Calculated properties

Crystal & Space group & Case & Method & Remark & Result & experiment \\
\hline
CuNbO3 & R-3c & (11-20) slab, 10.3 Å thick film & GGA-PBE & doubtful: it includes the strain energy of another functional's geometry & surface energy 0.52 J/m² & - \\
BiSbTe3 & - & two-dimensional crystal & PBE+D3(BJ) & - & E_vac − E_CBM 4.38 eV & - \\
NbMo3Se8 & Imm2 & - & PBE+D3(BJ) & - & a-axis lattice constant 3.314 angstrom; lattice parameter b 25.09 angstrom; lattice parameter c 5.743 angstrom & - \\
Al2InB3Sb5As & P1 & - & PET-OMat-S (machine-learned potential) & - & bulk modulus K 60 GPa & - \\
WSSe & Pm & neutral V_S defect (site 2 of 4), 24-atom supercell, elemental reference states & PET-OMAD-S (machine-learned potential) & doubtful: it includes the strain energy of another functional's geometry & defect formation enthalpy ΔHf 3.52 eV & - \\
galena (PbS) & Fm-3m & neutral Pb vacancy, 32-atom cell & mBJ & - & calculated largest spacing between adjacent energy levels near the Fermi level 1.203 eV; calculated HOMO-LUMO gap 0.000 eV & undoped PbS (Fm-3m): band gap 0.42 eV (300 K) \\
Sn6As3I2Cl & C2/m & neutral I_As defect (site 2 of 2), 36-atom supercell, elemental reference states & GGA-PBEsol & doubtful: it includes the strain energy of another functional's geometry & defect formation enthalpy ΔHf -0.10 eV & - \\
Hf3ZrS5Se3 & Cm & neutral Zr_Hf defect (next to 5 S and 1 Se), 24-atom supercell, elemental reference states & PBE+D3(BJ) & - & defect formation enthalpy ΔHf 0.02 eV & - \\
TaSeTe & P-6m2 & - & rev-vdW-DF2 & doubtful & density of states within about 0.4 eV of the Fermi energy 0.780 states/eV per atom & - \\
CsLiS & P63/mmc & (11-20) slab, 6.4 Å thick film & HSE06@PBE & - & E_vac − E_CBM 1.56 eV & - \\
Zn3SeTe2 & I-4m2 & neutral V_Se defect, supercell size: 30 atoms & GGA-PBEsol & - & mean radial shift ⟨Δr⟩ of the defect's first neighbours (negative if inward) 0.032 angstrom; largest displacement of a host atom 0.770 angstrom & - \\
L12 FeNi3 & Pm-3m & - & GGA-PBE & - & density of states within about 0.4 eV of the Fermi energy 0.784 states/eV per atom; spin polarisation in the vicinity of the Fermi level -58.82 %; maximum local spin moment 2.918 Bohr magnetons & ordered moment 2.97 μB (Cu3Au type, for Fe, ordered, neutron diffraction) \\
ordered W0.6Mo0.4 & C2/m & - & GGA-PBE & - & minimum nearest-neighbour distance 2.746 angstrom & - \\
Ag10Cu2Sn3Sb & Pm & neutral V_Ag defect (site 6 of 10), 32-atom supercell, elemental reference states & r2SCAN meta-GGA & - & defect formation enthalpy ΔHf 0.32 eV & - \\
Pb2ZnO3 & P4mm & Al substituting for Zn (site 1 of 2), 1 in 4 & PET-OMat-S (machine-learned potential) & doubtful: it includes the strain energy of another functional's geometry & energy of substitution -1.78 eV & - \\
rock-salt SrTe & - & Hg_Sr defect, sublattice concentration 1/16 & DFT-LDA & doubtful: it includes the strain energy of another functional's geometry & energy of substitution 4.39 eV & - \\